| compound | space group | system | theory | cell volume per atom [Å^3/atom] |
|---|---|---|---|---|
| Pt7Si4 | Imm2, orthorhombic | -0.5% biaxial strain parallel to (100) | PBEsol | 14.4 |